r²SCAN+rVV10 predicts that a sheet of Mo2Se3Te (Pm) (1 layer) (remark: doubtful) has an ionization potential of 5.39 eV.

hybrid DFT (HSE06) predicts that the PdSnS (001) surface (P2_13) (9.2 Å thick film) has an ionization potential of 5.24 eV.

hybrid DFT (HSE06) predicts that the Mg3MnO4 (100) surface (I4/mmm) (6.4 Å thick film) (remark: not the ground state) has an ionization potential of 3.50 eV.

sX-LDA gives a nanosheet of ordered MoS1.5Te0.5 (Pmc2_1) (2L) (remark: doubtful) an ionization potential of 6.40 eV.

TASK gives a nanosheet of RhPoAt (C2/m) (3L) an ionization potential of 4.32 eV.

HISS gives the (11-20) surface of Cd4ZnS5 (R3m) (4.0 Å film) an ionization potential of 6.99 eV.

HISS predicts that the (010) surface of Rb2SrSn2Se4 (C2/m) (4.2 Å film) has an ionization potential of 5.00 eV.

hybrid DFT (HSE06) predicts that the Ag2CuInS4 (100) surface (I-4) (5.6 Å thick film) has an ionization potential of 6.05 eV.

HISS gives the ordered Sc0.2In0.6Ga0.2N (100) surface (Imm2) (3.4 Å thick film) (remark: doubtful: the cells may differ in a second way, such as a distortion that only some of them made, so their differences needn't come from the stated change) an ionization potential of 5.68 eV.

DFT-PBEsol predicts that the BaRuV2O8 (10-10) surface (P-3m1) (9.5 Å thick film) has an ionization potential of 4.09 eV.

DFT (r2SCAN) predicts that the K2AgVS4 (010) surface (Fddd) (9.6 Å thick film) has an ionization potential of 4.99 eV.

N12-SX gives the AgCu2PSe4 (100) surface (I-42m) (11.4 Å thick film) an ionization potential of 5.81 eV.